With PBE, we obtain for a sheet of Sn3GeSe4 a computed minimum direct band gap of 1.110 eV.
Calculations on cubic Al4 As1 P3 (#215) with PBEsol yield a m_h* (harmonic average over directions) of 0.311 mₑ, a shear modulus (VRH average) of 44.09 GPa, a Young's modulus E in the Hill approximation of 112.4 GPa, a C11 of 122.7 GPa and a C12 of 63.25 GPa.